[isotropic Eliashberg theory in r2SCAN] Ti4GeN3 (space group P6_3/mmc): isotropic Eliashberg T_c (r2SCAN) = 3.7 K
[isotropic Eliashberg theory in r2SCAN] Sc6CdGaC2 (space group Fm-3m): isotropic Eliashberg T_c (r2SCAN) = 0.2 K